DFT (r2SCAN) run on H in hcp Ru at the symmetric tilt grain boundary with boundary plane (10-13) and rotation axis [1-210], solute at its minimum-energy site, area per solute 0.67 nm² finished: shortest H-Ru distance from the solute = 1.92 Å, Bader charge of the H solute = -0.20 e, Voronoi volume of the H solute = 8.5 Å³